Computed values

β-AlGaO3/β-(Al0.375Ga0.625)2O3 grown on β-AlGaO3(010) was studied in a dielectric-dependent hybrid + SOC (remark: this method failed a lab check: barrier for holes), where its valence band offset ΔEv (positive if lower in β-(Al0.375Ga0.625)2O3) equals -0.022 eV.

Within r2SCAN, a Ca5Sb3 contact on α-Ga2O3(0001) is found to have an areal energy density of the interface of -0.70 J/m².

InSb(100) [F-43m] covered by YSe(100) [Fm-3m] was studied in r2SCAN+rVV10 (remark: this method failed a lab check: work of separation), where its W_sep equals 0.92 J/m².

SiGe (56.25% Ge)/SiGe (6.25% Ge) grown on Si0.75Ge0.25(001) was studied in HSE06 + SOC, where its conduction band offset ΔEc (positive if lower in Si0.4375Ge0.5625) equals -0.308 eV, its valence band offset ΔEv (positive if lower in Si0.9375Ge0.0625) equals 0.432 eV, its computed bandgap of Si0.4375Ge0.5625 equals 0.854 eV and its computed bandgap of Si0.9375Ge0.0625 equals 0.978 eV.